Simulation summary

Crystal, System, Theory, Remark, Stable charge across the gap of InAs [e]
an O vacancy with added F near the interface of Al2O3 on In-terminated InAs(001), "0.4 Å into the amorphous Al2O3 from interface 1, the upper cation-terminated (001) face of InAs against Al2O3", DFT (r2SCAN), one site in one model; shallow levels aren't counted; includes a wider rearrangement of the stack, 1